r²SCAN run on cubic Ni3Si (trinickel silicide) [Pm-3m], F in an interstitial position (F_i), most stable site, F next to 1 Si and 3 Ni finished: F LVM energy (lowest of 3 modes, fixed host) = 51 meV, F vibrational energy ħω (middle of three modes, frozen host lattice) = 51 meV, energy of the highest of the three local vibrational modes of F in a frozen host lattice = 59 meV